Calculated properties

Formula	Space group	Case	Theory	Remark	Highest-frequency Γ mode without LO–TO splitting [cm⁻¹]
Zr3GeP	Cmcm	-	DFT (PBEsol)	without LO-TO splitting	483
Co1 Fe2 Mn3	#8	-	MEAM (force field)	without LO-TO splitting	264
Pt3 Rh1	#221	-	PET-OMat-S (machine-learned potential)	without LO-TO splitting	194
Zr3GaC	Pm-3m	-	PET-OMat-S (machine-learned potential)	without LO-TO splitting	593
Mg1 Se4 Zn3	#115	-	BLYP	without LO-TO splitting	327
Cr1 Mo1 V2	#123	-	PET-OMat-S (machine-learned potential)	without LO-TO splitting	318
Bi2 N2 O2 Si1	#164	-	MACE-MPA-0 (machine-learned potential)	without LO-TO splitting	1087
Ba2 O9 Sr1 Zr3	#25	-	rigid-ion Morse (force field)	doubtful; without LO-TO splitting	879
Hf3 Ni1	#139	-	PET-OMat-S (machine-learned potential)	without LO-TO splitting	166
Ge3 Se1 Te2	#59	-	PET-OMat-S (machine-learned potential)	without LO-TO splitting	174
As1 Ba1 Ca1 H1	#186	-	DFT (PBEsol)	without LO-TO splitting	830
C7H10O5	P21	at 6 GPa	HSE06+D3(BJ)	without LO-TO splitting	3326